cubic TaRu2 (Fd-3m, #227) | PBEsol+DMFT | largest paramagnetic-state d-shell local moment at long times 0.136 Bohr magnetons | maximum equal-time d-shell moment 1.558 Bohr magnetons | quasiparticle mass renormalisation 1.152
Ni2GeSi (Pmc21), (010) surface, 5.6 Å film | r2SCAN | average distance from each atom to its closest neighbor 2.259 Å | slab thickness d between the centres of the outermost atoms 4.260 Å | min. internuclear distance 2.210 Å
trigonal Cs2PtF6 (P-3m1, #164) | PET-MAD-S 1.6 (machine-learned potential) | mean atomic volume 18.7 Å3/atom
cubic ScAu2Zn (Fm-3m, #225), Ta(Sc), substitution level 1/8 | r2SCAN | cell length a 6.516 Å | doped-site bond distance d_avg, averaged over the 8 nearest neighbours 2.765 Å | lattice volume change on a per-atom basis -0.489 %
tetragonal Cu2MoTe4 (I-4, #82) | HSE06 | computed width of the largest electronic gap close to E_F 0.800 eV | computed electronic gap between occupied and empty levels 0.800 eV
orthorhombic In5Al2PAs6 (Imm2, #44), Sn(In) (site 2 of 5), substitution level 1/10 | r2SCAN+D3(BJ)-ATM | substitution energy E_sub 1.36 eV
rhombohedral Y8C3NS4 (R-3m, #166), V(C) (q = 0), 32-atom simulation cell | PBEsol | near-Fermi-level density of states (DOS, window half-width ≈ 0.4 eV) 0.248 states/eV per atom
monoclinic Y4Ir4Ga (C2/m, #12), Ga(Ir) (q = 0) (10-fold site), relative to the pure elements, supercell of 27 atoms | PBEsol | defect formation enthalpy ΔH_f 0.61 eV